compound, space group, system, theory, remark, result
glassy InGaZnO₄, -, "Ga atom (bonded to 5 O; 2.67 Å from the defect) at interstitial H (charge -1; as a hydroxyl; nearest metals Ga at 2.5 Å, Ga at 2.7 Å, In at 2.7 Å, Zn at 2.7 Å and Ga at 2.8 Å)", HSE06 on r²SCAN geometries, "such values missed their lab check; a learned potential made the glass; it may ionize in a larger cell; metals trap two of the electrons, and in HSE06 such forms are almost never as stable as charge +1; includes a lasting rearrangement of the glass", C_Q(⁷¹Ga) 12.1 MHz
Al₂O₃ film on a cation-terminated (001) In₀.₅Ga₀.₅As substrate, -, O atom (bonded to 3 Al at 1.76 to 1.95 Å; 5.8 Å into the amorphous Al2O3 from the interface) in a stack, DFT-HSE06, one small model of the interface; the alloy is an ordered stand-in, IAO partial charge on O in the ground state -0.89 e
amorphous Al₂O₃ with 7.2 OH/nm², -, "reaction [C2H2N3]* + Mo(CO)6 → [C2H2N3]Mo(CO)5* + CO at a full inhibitor layer of 1,2,4-triazole (bound by triazole + OH* → C2H2N3* + H2O; 2.7 per nm²), 1.11 nm² cell, gas at 10 Pa", transition-state theory on rev-vdW-DF2//r²SCAN+rVV10, not checked against measurements; an unconfirmed saddle; one patch of a glass that a learned potential made; the slab has a lower form; with estimated vibrations, "common logarithm of the forward reaction rate coefficient (per second, from the adsorbed state) at 250 °C -2.7"
Pca2₁ HfO₂ with La on 6.25% and W on 3.12% of the cation sites, -, "stress-free, one quasi-random Hf29La2WO64 cell, uniform polarization reversal with oxygen crossing the cation planes, through Pbcm", DFT-PBEsol, the same calculation in r2SCAN+rVV10 missed its lab check; real films switch at far lower fields, "Ec,int from the path's maximum slope, forward direction 18.1 MV/cm; intrinsic coercive field from the maximum slope of the switching path, backward 18.1 MV/cm"
α-quartz SiO2, P3221, "vacancy of O next to a vacancy of O, charge +2, atom: Si with 2 O at 1.57 to 1.59 Å and 1 Si at 2.41 Å, 1.3 Å from the defect", HSE06 ΔSCF on r²SCAN geometries, such values missed their lab check; an unsure alignment; the frozen core may make Si's shifts 10 to 20% too large, Si 2p core-electron binding energy shift (ΔCEBE) relative to the pristine lattice 2.19 eV
gas-phase reaction YCl3 + H2O → YCl2(OH) + HCl, -, -, ωB97M-V//PBE0-D3(BJ), not checked against measurements, enthalpy of reaction at 298 K 34.5 kJ mol⁻¹; reaction Gibbs free energy at 298 K and 1 bar 32 kJ mol⁻¹; reaction Gibbs free energy at 500 K and 1 bar 30 kJ mol⁻¹; reaction Gibbs free energy at 700 K and 1 bar 27 kJ mol⁻¹
MoCl₄ + BH₃ → MoHCl₃ + BH₂Cl (gas-phase ligand exchange), -, -, CCSD(T)//ωB97X-D3(BJ), not checked against measurements, ΔH_rxn at 298 K 3.3 kJ mol⁻¹
iridium (Ir), Fm-3m, "unsupported nanowire of diameter 1.23 nm with its axis along [100], made, 32 atoms per repeat", RPBE on rescaled r²SCAN geometries, this method missed its lab check on elements' work functions, electron work function 4.85 eV